Y2CN2O2 [P-3m1, No. 164] by DFT (LDA) => ΔH_f -2.59 eV per atom
Y2Co6Al3B [P-6m2], -3% uniaxial strain along [0001] by DFT-PBEsol (remark: doubtful) => strain energy E_s 4.400 meV atom⁻¹
Rh2CuAl3 [P4/mmm, No. 123] by DFT-PBEsol => volume per atom 13.1 Å³ per atom
AgH4C2N3Se2 [P21/c, No. 14], on the lattice of AgH4C2N3S2 by r2SCAN+D3(BJ) => harmonic mean of the directional hole effective masses 1.050 mₑ
Co3Pt2Ni3 [R-3m, No. 166] by SCAN+rVV10 => N(E) within ~0.2 eV of E_F 0.784 states/eV per atom, spin polarization near the Fermi level -63.44 %, highest spin moment of any atom 2.119 μ_B
NbAl2Co [I4/mmm], spins ferromagnetic by rMS-RPBEl (remark: doubtful: it includes the strain energy of another functional's geometry) => ΔH_f -0.12 eV per atom
tetragonal rutile vanadium(IV) oxide by LDA+U => net spin moment 0.33 μB/atom
Ta3Nb2CrC6 [P3m1], -4.5% uniaxial strain along [1-100] by DFT (LDA) => theoretical band gap E_g 0.00 eV
ScMn2Sn2 [I4/mmm, No. 139] by DFT-PBEsol (remark: not the ground state) => ρ_calc 6.962 g cm⁻³, average nearest-neighbor distance ⟨d_NN⟩ 2.677 Å, a 3.913 Å, cell length c 12.22 Å, average distance from the Sc site to its 8 nearest neighbors 3.094 Å
Ag2HgSnS3Se [Cm, No. 8] by DFT-PBEsol => volume per atom 24.7 Å³ per atom
Rb3NiH6 [Fm-3m, No. 225] by DFT (LDA) => Poisson's ratio (Voigt–Reuss–Hill average) 0.267, polycrystalline longitudinal sound velocity 3.447 km/s, polycrystalline transverse sound velocity 1.943 km/s, Debye temperature (elastic) 262.3 K
Nb2WSi3C6 [P3m1, No. 156], -1% uniaxial strain along [1-100] by DFT-r2SCAN => a 3.163 Å, cell length c 16.43 Å, ρ_calc 6.096 g cm⁻³, average nearest-neighbor distance ⟨d_NN⟩ 1.949 Å, d_min(Si–first shell) 1.902 Å, longest Si–X distance (X = first-shell neighbor) 1.928 Å
Si2H2Cl4 [P21/c, No. 14] by DFT (LDA) (remark: doubtful: it includes the strain energy of another functional's geometry) => ΔH_f -0.86 eV per atom
Pb6SiGeO2 [P4/mmm, No. 123] by DFT-r2SCAN (remark: doubtful) => N(E) within ~0.2 eV of E_F 0.173 states/eV per atom
Ga4Al4TeSe7 [P3m1, No. 156], +1.5% biaxial strain in the (0001) plane by TASK => theoretical band gap E_g 1.81 eV
Sn2Pt3S5Se5 [P3m1, No. 156], at 8 GPa by TPSS => N(E) within ~0.4 eV of E_F 0.169 states/eV per atom